* Pt2 Rh1 Ti3, (110) film, thickness ≈ 8 Å, indexed as {110} in the underlying tetragonal cell: optPBE-vdW D(E) averaged from about 0.2 eV below to about 0.2 eV above E<sub>F</sub> 1.389 states/eV per atom
* Hf1 Sn1 Ti1 [P6<sub>3</sub>/mmc]: PBEsol+DMFT highest long-lived on-site d-electron moment in the paramagnetic (PM) phase 0.246 Bohr magnetons, max. d-shell μ<sub>inst</sub> 1.603 Bohr magnetons, m*/m<sub>band</sub> 1.204
* Cd2 Hg2 S1 Se7 Zn4 [Pm]: PET-OMAD-S (machine-learned potential) average volume per atom 24.9 Å^3/atom
* Nb3 Pt2 Ti4, (10-10) film, thickness: approx. 8 Å, indexing: ordered cell, substitution: Ni for outermost Pt: DFT (PBEsol) average nearest-neighbour interatomic distance 2.538 Å, thickness t measured between outermost atomic centres 6.127 Å, distance from a substituted site to the nearest host atom in the film 2.351 Å
* Al3 Ga4 Sb7 [R3], neutral gallium vacancy (site 1 of 2), relative to the pure elements, supercell of 28 atoms: hybrid DFT (HSE06) (remark: doubtful: it includes the strain energy of another functional's geometry) E<sub>f</sub> 3.22 eV
* chalcopyrite LiAlTe<sub>2</sub>: r2SCAN+D3(BJ) harmonic mean of the directional hole effective masses 0.457 m₀
* In2 Ni1 Y1 [Cmcm], (001) surface, 14.5 Å thin film: DFT (r2SCAN) average nearest-neighbour interatomic distance 2.721 Å, height difference between the highest and lowest nuclei in the film 13.80 Å, smallest interatomic separation 2.616 Å
* Heusler NbCo2Al [Fm-3m]: PBEsol+DMFT highest long-lived on-site d-electron moment in the paramagnetic (PM) phase 0.548 Bohr magnetons, max. d-shell μ<sub>inst</sub> 1.708 Bohr magnetons
* Co6 Mg1 P4 [P-6m2], chlorine substitutional on phosphorus (9-fold site), substituted fraction x = 1/12: r2SCAN+rVV10 ΔE<sub>sub</sub> 4.94 eV
* Ti4GaS8 [F-43m], Br substituting for S (3-fold site), 3.12% Br: DFT (PBEsol) D(E) averaged from about 0.4 eV below to about 0.4 eV above E<sub>F</sub> 0.640 states/eV per atom
* Al, (10-11) film, slab thickness of about 11 Å: hybrid DFT (HSE06) D(E) averaged from about 0.2 eV below to about 0.2 eV above E<sub>F</sub> 0.424 states/eV per atom
* Bi1 F6 Rb1 [R-3]: SevenNet-l3i5 (machine-learned potential) E<sub>f</sub> -2.26 eV atom⁻¹
* GaAl6P2As5 [R3m], Sn substituting for Al (site 6 of 6), 1 in 18: r2SCAN+D3(BJ)-ATM (remark: doubtful) M<sub>tot</sub> per cell 0.250 Bohr magnetons, maximum atom-resolved spin moment 0.042 Bohr magnetons
* Bi1 Br1 Sr4 Te2 [I4/mmm], (100) surface, 9.9 Å thin film: HISS+SOC conduction band minimum below the vacuum level 2.09 eV
* Al1 Ni1 Ti2 [I4/mmm], neutral aluminum-on-nickel antisite defect, relative to the pure elements, supercell of 32 atoms: optPBE-vdW (remark: doubtful: it includes the strain energy of another functional's geometry) E<sub>f</sub> 0.88 eV
* PdCu6 [R-3m], Pt substituting for Cu (site 3 of 3), 1 in 24: r2SCAN+SOC (remark: doubtful: it includes the strain energy of another functional's geometry) ΔE<sub>sub</sub> -0.53 eV
* Mg1 N4 Zr3 [I4/mmm], (100) surface, 9.0 Å thin film: hybrid DFT (HSE06) computed energy gap 0.00 eV
* Fe9Co2Pt [P4/mmm], Ni substituting for Co, 1 in 4: DFT (PBEsol) D(E) averaged from about 0.4 eV below to about 0.4 eV above E<sub>F</sub> 0.834 states/eV per atom, DOS spin polarization near E<sub>F</sub> -26.31 %, M<sub>tot</sub> per cell 53.37 Bohr magnetons, maximum atom-resolved spin moment 2.732 Bohr magnetons
* Cd1 Mg1 S1 Se1 [Cm]: PET-OMAD-S (machine-learned potential) G<sub>Hill</sub> 14.73 GPa, E<sub>VRH</sub> 40.41 GPa, ω<sub>max</sub>(Γ) of the simulation cell 332.4 cm⁻¹, Voigt-Reuss-Hill Poisson ratio ν<sub>VRH</sub> 0.371, aggregate compressional wave velocity V<sub>P</sub> 4.213 km/s, S-wave velocity of the polycrystalline material 1.905 km/s
* F5 Rb2 Ti1 [P4/mmm], oxygen substitutional on fluorine (2-fold site), substituted fraction x = 1/20: GAM D(E) averaged from about 0.4 eV below to about 0.4 eV above E<sub>F</sub> 0.304 states/eV per atom, DOS spin polarization near E<sub>F</sub> 98.88 %, M<sub>tot</sub> per cell 3 Bohr magnetons, maximum atom-resolved spin moment 0.859 Bohr magnetons
* Hg3S2F2 [I213]: HISS computed largest gap near E<sub>F</sub> 3.769 eV, computed energy gap between occupied and unoccupied states 3.769 eV
* Pt1 Se2 Te2 Zr1 [P3m1]: DFT-LDA D(E) averaged from about 0.4 eV below to about 0.4 eV above E<sub>F</sub> 0.261 states/eV per atom
* In5GaP6 [C2], (100) surface, 6.2 Å film: DFT (PBEsol) surface energy σ 0.76 J/m^2
* La2 Pt3 Si4 V1 [P-4m2], neutral silicon-on-platinum antisite defect (5-fold site), supercell of 30 atoms: hybrid DFT (HSE06) D(E) averaged from about 0.4 eV below to about 0.4 eV above E<sub>F</sub> 0.311 states/eV per atom, DOS spin polarization near E<sub>F</sub> 5.00 %, M<sub>tot</sub> per cell 7.555 Bohr magnetons, maximum atom-resolved spin moment 2.329 Bohr magnetons
* Ba1 In1 Rh2, (10-10) film, thickness ≈ 12 Å, indices referred to the ordered cell: DFT (r2SCAN) D(E) averaged from about 0.2 eV below to about 0.2 eV above E<sub>F</sub> 0.585 states/eV per atom
* Ag6 Ca1 Y2 [P6/mmm], neutral yttrium-on-silver antisite defect, supercell of 27 atoms: DFT (PBEsol) D(E) averaged from about 0.4 eV below to about 0.4 eV above E<sub>F</sub> 0.638 states/eV per atom
* La3Pd3Ge [Imm2], (010) surface, 4.3 Å film: DFT (PBEsol) vacuum work function 3.18 eV
* Al1 Ba2 Sn3 Zn4 [P-4m2]: HSE12 D(E) averaged from about 0.4 eV below to about 0.4 eV above E<sub>F</sub> 0.233 states/eV per atom
* YCo4Sn6 [I-42m], (001) surface, 4.6 Å film: DFT (r2SCAN) average nearest-neighbour interatomic distance 2.601 Å, height difference between the highest and lowest nuclei in the film 4.088 Å, smallest interatomic separation 2.467 Å
* Co3 Cu3 Ta2 [Cm], (010) surface, 9.0 Å thin film: DFT (r2SCAN) D(E) averaged from about 0.2 eV below to about 0.2 eV above E<sub>F</sub> 0.835 states/eV per atom
* Ag2 Mg1 Zn1 [Fm-3m], gallium substitutional on magnesium, substituted fraction x = 1/8: r2SCAN+SOC ΔE<sub>sub</sub> 0.59 eV
* Al4 Cu1 Pd1 Sc2 [Amm2]: DFT (PBEsol) E<sub>f</sub> -0.64 eV atom⁻¹